gas-phase reaction Al(CH3)2I → Al(CH2)I + CH4 / optB88-vdW//PBE0-D3(BJ) (remark: not checked against measurements) / reaction enthalpy at 298 K: 258.4 kJ/mol